Within r²SCAN, a sheet of TaWO4 (space group Cm) (1 layer) is found to have a density of states N(E) averaged over approximately EF ± 0.2 eV of 0.324 states/eV per atom.

A film with its surfaces parallel to the (110) planes of Rh5CoAl4 (roughly 8 angstroms thick) was studied in PBEsol, where its density of states N(E) averaged over approximately EF ± 0.2 eV equals 0.699 states/eV per atom, its spin polarization near the Fermi level equals -27.86 % and its largest local magnetic moment (spin contribution) equals 2.085 μB.

Within HISS, the CaPtAl4 (110) surface (space group Cmcm, orthorhombic) (thickness t = 8.1 Å) is found to have a density of states N(E) averaged over approximately EF ± 0.2 eV of 0.350 states/eV per atom.

the CaRhN (110) surface (space group P4/mmm, tetragonal) (thickness t = 7.5 Å) was studied in r²SCAN, where its density of states N(E) averaged over approximately EF ± 0.2 eV equals 0.398 states/eV per atom.

Within BLYP, the 2H-Ag (10-11) surface (thickness t = 10.9 Å) is found to have a density of states N(E) averaged over approximately EF ± 0.2 eV of 0.285 states/eV per atom.

Within AM05, the (101) surface of Sc3RuPd2 (space group P4/mmm) (9.2 Å film) is found to have a density of states N(E) averaged over approximately EF ± 0.2 eV of 0.660 states/eV per atom.

The (001) surface of WPd12 (space group Im-3) (11.0 Å film) was studied in HSEsol, where its density of states N(E) averaged over approximately EF ± 0.2 eV equals 0.473 states/eV per atom.

Within WC, the Sr2Pd2Ga (100) surface (space group C2/c, monoclinic) (thickness t = 9.8 Å) is found to have a density of states N(E) averaged over approximately EF ± 0.2 eV of 0.508 states/eV per atom.

the NbRu3Co2Al4 (110) surface (space group P4mm, tetragonal) (thickness t = 8.5 Å) was studied in r²SCAN, where its density of states N(E) averaged over approximately EF ± 0.2 eV equals 0.640 states/eV per atom.

the MgCu6Zn6 (10-11) surface (space group P6/mmm, hexagonal) (thickness t = 7.6 Å) was studied in PBEsol, where its density of states N(E) averaged over approximately EF ± 0.2 eV equals 0.368 states/eV per atom.

Within vdW-DF-C09, the HfCoGe (001) surface (space group Pnma, orthorhombic) (thickness t = 3.6 Å) is found to have a density of states N(E) averaged over approximately EF ± 0.2 eV of 0.772 states/eV per atom.

the RhIn2 (101) surface (space group I4/mcm, tetragonal) (thickness t = 8.6 Å) was studied in PBEsol (remark: doubtful: the cells may differ in a second way, such as a distortion that only some of them made, so their differences needn't come from the stated change), where its density of states N(E) averaged over approximately EF ± 0.2 eV equals 0.691 states/eV per atom.